DFT results

r2SCAN on r2SCAN+rVV10 geometries predicts that a surface Mo atom (bonded to 2 O and 10 Mo, and to Zn of the adsorbate; 1.1 Å below the adsorbate-free surface's top heavy atom) beside intact adsorbed ZnEt2 on Mo(110) with half a monolayer of O adsorbed at three-fold hollows in a (2×1) pattern (at a coverage of 0.89/nm²) (remark: at best metastable, as a reacted form is lower) has a ground-state q_Bader(Mo) of 0.61 e and a Bader atomic charge q(Mo) in the core-hole final state, hole charge counted of 0.14 e.